Formula & Case & Functional & Remark & Result \\
\hline
decomposition of adsorbed CH3CH2C(C)(O)CHCHC to adsorbed CH3CH2C(O)CHCHC and adsorbed atomic carbon on the Rh(211) surface & - & harmonic transition-state theory on RPBE//rev-vdW-DF2 & - & base-10 logarithm of the forward reaction rate constant in s⁻¹ at 200 °C 4.8; base-10 logarithm of the forward reaction rate constant in s⁻¹ at 300 °C 6.3; base-10 logarithm of the forward reaction rate constant in s⁻¹ at 400 °C 7.3; log10 of the reverse reaction rate per site in s⁻¹ at unit coverages and 300 °C 0.7 \\
reaction Ru(PhEt)(chd)* → Ru(chd)* + PhEt* on Ru(0001) precovered with 7.5 NH per nm² & 1.59 nm² cell, PhEt: ethylbenzene, chd: 1,3-cyclohexadiene & harmonic transition-state theory on optB88-vdW//rev-vdW-DF2 & the same calculation in rev-vdW-DF2 missed its lab check on clean surfaces' barriers; DFT didn't follow the whole path; may be too fast, as any rise to the separated fragments isn't counted & base-10 logarithm of the forward reaction rate constant in s⁻¹ at 200 °C -2.1; base-10 logarithm of the forward reaction rate constant in s⁻¹ at 300 °C 0.4; base-10 logarithm of the forward reaction rate constant in s⁻¹ at 400 °C 2.2; log10 γ (reaction probability per gas-phase collision with the surface, no blocking by the layer, 300 °C) -7.6 \\
the reaction SiHCl3* → SiHCl2* + Cl* on Si-terminated CoSi2(111) & - & harmonic transition-state theory on rev-vdW-DF2 & this method missed its lab check on barriers & base-10 logarithm of the forward reaction rate constant in s⁻¹ at 200 °C 1.5; base-10 logarithm of the forward reaction rate constant in s⁻¹ at 300 °C 3.4; base-10 logarithm of the forward reaction rate constant in s⁻¹ at 400 °C 4.8; log10 of the reverse reaction rate per site in s⁻¹ at unit coverages and 300 °C -2.8; log10 of the reaction probability per gas-surface collision at 300 °C -9.5 \\
Ir(CH$_2$CHCH$_2$)$_2$(a) → Ir(CH$_2$CHCH$_2$)(CH$_2$CCH$_2$)(a) + H(a) on the Ir(111) facet & - & harmonic transition-state theory on RPBE//rev-vdW-DF2 & the barrier may be far too high, as the path may not begin at the reactant's lowest pose & base-10 logarithm of the forward reaction rate constant in s⁻¹ at 200 °C 9.8; base-10 logarithm of the forward reaction rate constant in s⁻¹ at 300 °C 10.4; base-10 logarithm of the forward reaction rate constant in s⁻¹ at 400 °C 10.9; log10 of the reverse reaction rate per site in s⁻¹ at unit coverages and 300 °C 7.1 \\
the reaction Co(acac)2* + H* → Co(acac)* + Hacac* on Co(0001) & Hacac: acetylacetone (enol), acac: acetylacetonate & harmonic transition-state theory on RPBE//rev-vdW-DF2 & only an estimate, as no saddle converged & base-10 logarithm of the per-site forward rate constant in s⁻¹ at 200 °C and unit coverages -0.5; base-10 logarithm of the per-site forward rate constant in s⁻¹ at 300 °C and unit coverages 2.2; base-10 logarithm of the per-site forward rate constant in s⁻¹ at 400 °C and unit coverages 4.1; log10 of the reverse reaction rate per site in s⁻¹ at unit coverages and 300 °C 6.9 \\
dissociation of adsorbed NH into adsorbed H and N on the Al-terminated γ-TiAl(110) surface & - & harmonic transition-state theory on rev-vdW-DF2 & this method missed its lab check on barriers & base-10 logarithm of the forward reaction rate constant in s⁻¹ at 200 °C 4.6; base-10 logarithm of the forward reaction rate constant in s⁻¹ at 300 °C 6.1; base-10 logarithm of the forward reaction rate constant in s⁻¹ at 400 °C 7.2; log10 of the reverse reaction rate per site in s⁻¹ at unit coverages and 300 °C -1.0 \\
splitting of chemisorbed CH$_2$OH into adsorbed CHOH and a hydrogen adatom on Si-terminated C54-type TiSi$_2$(111) & - & harmonic transition-state theory on rev-vdW-DF2 & this method missed its lab check on barriers & base-10 logarithm of the forward reaction rate constant in s⁻¹ at 200 °C 5.3; base-10 logarithm of the forward reaction rate constant in s⁻¹ at 300 °C 6.7; base-10 logarithm of the forward reaction rate constant in s⁻¹ at 400 °C 7.6; log10 of the reverse reaction rate per site in s⁻¹ at unit coverages and 300 °C 9.9 \\
reaction Mo((CH3)3CN)2(N(CH3)2)2* + O* → Mo((CH3)3CN)2(CH3NCH2)(N(CH3)2)* + OH* on Mo(110) precovered with 9.1 O per nm² & supercell area of 1.75 nm² & harmonic transition-state theory on r2SCAN+rVV10//rev-vdW-DF2 & the same calculation in rev-vdW-DF2 missed its lab check on clean surfaces' barriers; the layer rearranges into a higher form than its reference, and a lower one may exist; may be too fast, as any rise to the separated fragments isn't counted & base-10 logarithm of the per-site forward rate constant in s⁻¹ at 200 °C and unit coverages -1.3; base-10 logarithm of the per-site forward rate constant in s⁻¹ at 300 °C and unit coverages 1.2; base-10 logarithm of the per-site forward rate constant in s⁻¹ at 400 °C and unit coverages 2.9 \\